Simulation summary

crystal	space group	functional	result
Zr₇Ni₃	P6₃mc	r2SCAN meta-GGA	average Bader volume of Zr 18.4 Å^3; average Bader volume of Ni 22.2 Å^3
Ti₂FeIrSb₂	R3m	r2SCAN meta-GGA	average Bader volume of Ti 11.2 Å^3; average Bader volume of Fe 15.8 Å^3; average Bader volume of Ir 24.3 Å^3; average Bader volume of Sb 24.4 Å^3
UGa₃	Pm3̄m	r2SCAN meta-GGA	average Bader volume of U 21.2 Å^3; average Bader volume of Ga 18.6 Å^3
β-K2SO4-type dibarium silicate	-	r2SCAN meta-GGA	average Bader volume of Ba 23.2 Å^3; average Bader volume of Si 2.8 Å^3; average Bader volume of O 15.7 Å^3